Simulation summary

We ran DFT-r2SCAN on hexagonal LaCuSi (No. 194) and found that its lowest zone-center optical phonon frequency (negative if imaginary) is 81.00 cm^-1.
When monoclinic Zr6ScGa2P3 (No. 12) is calculated with DFT-PBEsol, the compression modulus is 102 GPa.